With hybrid DFT (HSE06), we obtain for a Si dangling bond (backed by two Si and one O) with added O near the interface of SiO2 on Si0.75Ge0.25(001) strained to Si (depth in Si0.75Ge0.25 = 0.8 Å, relative to interface 2) (remark: one site in one model; shallow levels aren't counted; a lower structure may be missing; the passivant also bonds to other atoms) an equilibrium charge state with E_F = E_VBM of Si0.75Ge0.25 of 0.00 e and a most stable defect charge when the Fermi energy is at the bottom of the Si0.75Ge0.25 conduction band of -1 e.